Simulation summary

With DFT (r2SCAN), we obtain for the (110) surface plane of V5MoFe4 (P4/mmm) (6.2 Å thin film) (remark: doubtful) a work function of 4.54 eV.